Simulation summary

| compound | space group | system | functional | remark | result |
|---|---|---|---|---|---|
| monoclinic HfO2 | - | Al_Hf, total magnetization (μB): 1 for q = 0, 0 for q = -1 | r2SCAN | the same atoms are lower as another defect; this method missed its lab check | E(0/-1) - E_VBM 0.20 eV; E_CBM - E(0/-1) 4.39 eV |
| hafnium zirconium oxide (HfZrO4) | Pc | N_O-F_O pair, ordered alloy, lowest-energy configuration for each charge state | HSE06 | its two charges lie on unlike sites or axes; not checked against measurements | E(+2/0) - E_VBM 1.76 eV; ∂(ε(+2/0) − E_VBM)/∂P -11 meV/GPa; d[EC − ε(+2/0)]/dP 22 meV/GPa |